Computed values

With LAK on r2SCAN geometries, we obtain for an O atom (bonded to 2 Ga and 2 Zn at 1.89 to 2.12 Å) in a-GaZnO (Ga:Zn = 1:5) (defect-free, quenched sample 3) (remark: such values missed their lab check; a learned potential made the glass; the sign means little, as η is near 1) a ¹⁷O quadrupole coupling constant (C_Q) of -2.07 MHz.